First-principles data

## CaSnAs2O8 (C2/m), neutral Ca vacancy, 48-atom cell
HSE06 results
average outward displacement of the defect's nearest neighbors: 0.142 angstrom
displacement d_max of the most displaced host atom: 0.250 angstrom

## BaCuO2 (P3121), neutral Cu vacancy, 36-atom cell
r2SCAN results
average outward displacement of the defect's nearest neighbors: 0.191 angstrom
displacement d_max of the most displaced host atom: 0.289 angstrom

## trigonal AlGa5N5As (P3m1), V_{Ga} (q = 0) (site 2 of 5), cell size N_atoms = 48
PBEsol results
average outward displacement of the defect's nearest neighbors: 0.073 angstrom
displacement d_max of the most displaced host atom: 0.812 angstrom

## orthorhombic MoTiW2Si4 (Pmm2), V_{Ti} (q = 0) (next to 6 Si, 2 Ti and 4 W), cell size N_atoms = 32
r2SCAN results
average outward displacement of the defect's nearest neighbors: -0.090 angstrom
displacement d_max of the most displaced host atom: 0.194 angstrom

## rhombohedral CuGePSe (R3m), Se_{Cu} (q = 0), cell size N_atoms = 28
r2SCAN results
average outward displacement of the defect's nearest neighbors: 0.193 angstrom
displacement d_max of the most displaced host atom: 0.782 angstrom

## tetragonal indium mononitride (I4/mmm), V_{N} (q = 0), -2.4% biaxial strain in the (001) plane, 32-atom supercell
PBEsol results
average outward displacement of the defect's nearest neighbors: 0.009 angstrom
displacement d_max of the most displaced host atom: 0.053 angstrom

## CdSe (R3m), neutral Se vacancy (site 1 of 3), 24-atom cell
r2SCAN results
average outward displacement of the defect's nearest neighbors: -0.251 angstrom
displacement d_max of the most displaced host atom: 0.810 angstrom

## Ru3PtNi3Ge4 (P3m1), neutral Ru-on-Ge antisite (8-fold site), 33-atom cell
r2SCAN results
average outward displacement of the defect's nearest neighbors: -0.029 angstrom
displacement d_max of the most displaced host atom: 0.197 angstrom